DFT results

* bare β-Si3N4(10-10), C atom (in C3H9Si; bonded to 3 H and Si; C-Si 1.86 Å; one of 2 alike) of reacted SiMe3Cl (split into C3H9Si (on N) and Cl (on Si)), coverage 0.76 per nm²: r2SCAN+rVV10 (remark: other products may be lower) smallest bond length d(C–H) 1.09 Å, maximum bond distance r_max(C–H) 1.10 Å, vertical offset Δz from the highest non-H atom of the pre-adsorption surface 2.6 Å
* hydroxylated (-111) face of monoclinic-phase ZrO2 bearing 4.5 bridging OH groups per square nanometer, C atom (bonded to 3 H and N; one of 8 alike) of intact adsorbed Ti(NMe2)4, coverage = 0.75/nm2: r2SCAN+rVV10 (remark: a bond of the surface opens) smallest bond length d(C–H) 1.09 Å, maximum bond distance r_max(C–H) 1.10 Å, carbon–nitrogen bond length 1.44 Å, vertical offset Δz from the highest non-H atom of the pre-adsorption surface 1.6 Å
* amorphous Al2O3 with 7.2 OH per nm², C atom (bonded to 3 H and N; one of 4 alike) of intact adsorbed Mo(NtBu)2(NMe2)2, coverage 0.45 per nm²: r2SCAN+rVV10 (remark: one small patch, and a learned potential made the glass; the surface is metastable, as it has a lower form; at best metastable, as a reacted form is lower; a bond of the surface opens) smallest bond length d(C–H) 1.09 Å, maximum bond distance r_max(C–H) 1.10 Å, carbon–nitrogen bond length 1.49 Å, vertical offset Δz from the highest non-H atom of the pre-adsorption surface 1.1 Å
* OH-terminated m-HfO2(-111) (terminal OH: 2.3 nm⁻², bridging OH: 2.3 nm⁻²), C atom (bonded to 3 H and C) of intact adsorbed RuCpEt(CO)2, coverage = 0.76/nm2: r2SCAN+rVV10 smallest bond length d(C–H) 1.09 Å, maximum bond distance r_max(C–H) 1.10 Å, bonded C–C distance 1.52 Å, vertical offset Δz from the highest non-H atom of the pre-adsorption surface 1.9 Å